Simulation summary

* molecular O₂ interstitial defect in a-InGaZnO₄ cooled at a rate of 3 K ps⁻¹, mean over sites beside voids: HISS + transition-state theory with r²SCAN prefactors (remark: a learned potential made the glass; not checked against measurements; it may sooner change its charge at most sites; a lower hop is often missed; one hop doesn't show how mobile it is) log10 of the lowest-barrier hop's rate per second (charge 0, O2 moves to another place, at 100 °C) -12.4, log10 of the lowest-barrier hop's rate per second (charge 0, O2 moves to another place, at 250 °C) -5.4, log10 of the lowest-barrier hop's rate per second (charge 0, O2 moves to another place, at 400 °C) -1.5
* molecular N₂ trapped interstitially in an amorphous In/Ga/Zn oxide, In:Ga:Zn = 2:1:2, mean over sites beside voids: HISS + transition-state theory with r²SCAN prefactors (remark: a learned potential made the glass; not checked against measurements; a lower hop is often missed; one hop doesn't show how mobile it is) log10 of the lowest-barrier hop's rate per second (charge 0, N2 moves to another place, at 100 °C) -4.4, log10 of the lowest-barrier hop's rate per second (charge 0, N2 moves to another place, at 250 °C) 0.3, log10 of the lowest-barrier hop's rate per second (charge 0, N2 moves to another place, at 400 °C) 3.0